DFT results

Calculations on a surface Rh atom (bonded to H and 9 Rh; level with the adsorbate-free surface's top heavy atom; one of 2 alike) beside reacted SiH2I2 (split into SiH (on Rh), H (on Rh) and 2 × I (on Rh)) on pristine rhodium (111) substrate (at a coverage of 1.01/nm²) with r2SCAN on r2SCAN+rVV10 geometries (remark: other products may be lower) yield a Bader atomic charge q(Rh) in the electronic ground state of 0.01 e, a final-state Bader charge of Rh, including the core-hole charge of -0.11 e and an initial-state Rh 3d5/2 CLS range over like atoms (max − min) of 0.11 eV.